optB88-vdW//r2SCAN+rVV10 run on amorphous HfO2 with 6.7 OH per nm², reaction O-H* + ZrCp(NMe2)3 → O-Zr(C5H5)(NMe2)2* + HNMe2 (ZrCp(NMe2)3 = (cyclopentadienyl)tris(dimethylamido)zirconium) at a full inhibitor layer of (dimethylamino)trimethylsilane (bound by SiMe3(NMe2) + H* → SiC3H9* + C2H7N; 2.5 per nm²), less one molecule per cell,, 1.19 nm² cell (remark: not checked against measurements; a higher saddle may lie on the way; an unconfirmed saddle; one patch of a glass that a learned potential made) finished: ΔE‡ relative to the separated reactants = -0.68 eV, activation barrier from the adsorbed state = 0.76 eV
optB88-vdW//r2SCAN+rVV10 run on bare TiN(100), reaction [C4H9S]* + TiBr4 → Br* + [C4H9S]TiBr3 at a full inhibitor layer of butanethiol (bound by BuSH → C4H9S* + ½ H2; 5.6 per nm²), less one molecule per cell,, 1.78 nm² cell (remark: not checked against measurements; from a constrained structure, not a true saddle; the reference layer relaxed to a lower form) finished: ΔE‡ relative to the separated reactants = 1.50 eV, activation barrier from the adsorbed state = 2.11 eV
rev-vdW-DF2//r2SCAN+rVV10 run on bare Ru(0001), reaction Ru(tmm)(CO)3 → C7H5O3Ru* + H* (by C-H scission; Ru(tmm)(CO)3 = tricarbonyl(trimethylenemethane)ruthenium) at a full inhibitor layer of imidazole (bound by imidazole → C3H3N2* + ½ H2; 4.4 per nm²), 1.57 nm² cell (remark: not checked against measurements; the inhibitors move aside, over an unknown barrier; the top may be a constrained point on the way into the layer) finished: ΔE‡ relative to the separated reactants = 0.67 eV, increase in TS energy caused by the inhibitor, relative to the uninhibited surface, each at its best site = 3.71 eV
r2SCAN+rVV10 run on clean W(110), reaction [C5H14NSi]* + Si(OH)(OtBu)3 → OH* + [C5H14NSi]Si(OtBu)3* (Si(OH)(OtBu)3 = tris(tert-butoxy)(hydroxy)silane) at a full inhibitor layer of (dimethylamino)trimethylsilane (bound by SiMe3(NMe2) → SiC5H14N* + ½ H2; 2.0 per nm²), less one molecule per cell,, surface cell area 1.48 nm² (remark: not checked against measurements; from a constrained structure, not a true saddle) finished: ΔE‡ relative to the separated reactants = 2.34 eV, activation barrier from the adsorbed state = 3.76 eV
optB88-vdW//r2SCAN+rVV10 run on amorphous SiO2 after drying, with exposed, strained Si and a free OH coverage of 1.4 per nm², reaction [C2H6N]* + Ru(EtCp)2 → EtCp* + [C2H6N]Ru(EtCp) (Ru(EtCp)2 = bis(ethylcyclopentadienyl)ruthenium) at a full inhibitor layer of (dimethylamino)trimethylsilane (bound by SiMe3(NMe2) → SiC3H9* + C2H6N*; 0.7 per nm²), surface cell area 1.45 nm² (remark: not checked against measurements; a higher saddle may lie on the way; from a constrained structure, not a true saddle; one patch of a glass that a learned potential made; the slab has a lower form) finished: ΔE‡ relative to the separated reactants = 2.95 eV, activation barrier from the adsorbed state = 4.30 eV
r2SCAN+rVV10 run on clean Cu(111), reaction HfCp(NMe2)3 → C11H22HfN3* + H* (by C-H scission; HfCp(NMe2)3 = (cyclopentadienyl)tris(dimethylamido)hafnium) at a full inhibitor layer of butyltrihydroxysilane (bound by Si(nBu)(OH)3 → SiC4H11O3* + ½ H2; 5.4 per nm²), less one molecule per cell,, surface cell area 1.48 nm² (remark: not checked against measurements; a surface atom is drawn up, over an unknown barrier; from a constrained structure, not a true saddle; the inhibitors move aside, over an unknown barrier; the reference layer relaxed to a lower form) finished: ΔE‡ relative to the separated reactants = 3.39 eV, activation barrier from the adsorbed state = 3.98 eV, increase in TS energy caused by the inhibitor, relative to the uninhibited surface, each at its best site = 4.04 eV